α-quartz SiO2 (P3_221), Hf_Si–Li_i complex, charge 0, spin 1/2, about C2 symmetry, nucleus: O with 1 Si at 1.60 Å and 1 Hf at 1.94 Å, 1.94 Å from the atom with the most spin, mean of 2 alike
functional: r2SCAN on HSE06 geometries
remark: this charge is never the stable one
CQ(¹⁷O): -2.46 MHz
spin density integrated over the atom's Voronoi cell: 0.041 electrons

a free-standing (-111) film of 6 cation layers cut from monoclinic (P21/c) HfO2, with 2 H2O taken up on each face, doped with 2 N for O and 1 O vacancy per 44 Å² cell, dopants in the outermost cation layer
functional: PBEsol on r2SCAN+rVV10 geometries
remark: not checked against measurements
N solution energy E_sol (NH3 as source, H2O as by-product): 1.099 eV per N